(101̄0)-oriented Ti₂CoGa₃ surface in P6₃/mmc, 13.0 Å film / HISS / total magnetic moment per atom: 0.63 Bohr magnetons per atom
Ti2CF2 in P-3m1 / r2SCAN+D3(BJ) / mean density of states in a window of roughly ±0.4 eV centred on EF: 0.319 states/eV per atom